DFT results

Task: estimate the DFT (PBEsol) result for interstitial Au (Auᵢ) in cubic InP (space group F4̄3m) (net charge +1 e).
Answer: separation between the gold atom and each of its 3 nearest phosphorus atoms 2.50 Å, separation between the gold atom and each of its 3 nearest indium atoms 2.77 Å and 4th shortest Au–P interatomic distance 3.39 Å